Calculated properties

Formula	Symmetry	System	Functional	Remark	Result
Mg₆S₂Te₃Se	Cm, monoclinic	-	PET-MAD-S 1.6 (machine-learned potential)	-	compression modulus 43 GPa
ordered InP₀.₈₇₅As₀.₁₂₅	P3m1, trigonal	-	DFT (PBEsol)	-	polycrystalline transverse sound velocity 2.518 km s⁻¹; θD from the mean sound velocity 283.5 K
InGa₂BAsP₃	Cm, monoclinic	-	DFT (r2SCAN)	-	orientationally averaged effective hole mass (harmonic average) 0.209 m_e; Γ-point frequency of the computational cell's topmost phonon branch 619.5 cm-1; excess enthalpy over a mechanical mixture of Cm InGa₂BAs₄ and Cm InGa₂BP₄ 32.86 meV per atom
ScLiZnAl	F4̄3m, cubic	-	DFT (LDA)	-	cell volume per atom 15.1 Å³ per atom
YAl₃Hf₂N₄	Cm, monoclinic	-	r2SCAN+D3(BJ)	doubtful: two programs disagree under rVV10	excess enthalpy over a mechanical mixture of R3̄m Al₂HfN₂ and R3̄m Y₂HfN₂ 72.69 meV per atom
HfMo₂VC₄	P4/mmm, tetragonal	-	PET-MAD-S 1.6 (machine-learned potential)	-	Hill shear modulus 121.5 GPa; aggregate Young's modulus Y (VRH) 319.0 GPa; second-order elastic constant C11 589.2 GPa; second-order elastic constant C12 121.0 GPa; second-order elastic constant C13 137.7 GPa; second-order elastic constant C33 585.6 GPa
SrAg₂Se₂	P3̄m1, trigonal	-	DFT (PBEsol)	-	θD from the mean sound velocity 190.1 K
Ba₂Zn₄Al₂SiGe	Amm2, orthorhombic	uniaxial [001] strain of -0.75%	DFT (r2SCAN)	-	lowest zone-centre optic mode frequency (negative when imaginary) 55.06 cm-1
LaInAlGe₂	P3m1, trigonal	-	hybrid DFT (HSE06)	doubtful: it includes the strain energy of another functional's geometry	E_f -0.45 eV atom⁻¹
WTiRuNi	Pmmm, orthorhombic	-	SCAN	-	calculated band gap 0.00 eV
Cu₃AgCl₄	I4̄2m, tetragonal	-	MACE-MPA-0 (machine-learned potential)	-	compression modulus 38 GPa
RhPdNi₂Ge₂	P4mm, tetragonal	-	MACE-MPA-0 (machine-learned potential)	-	lowest zone-centre optic mode frequency (negative when imaginary) 93.00 cm-1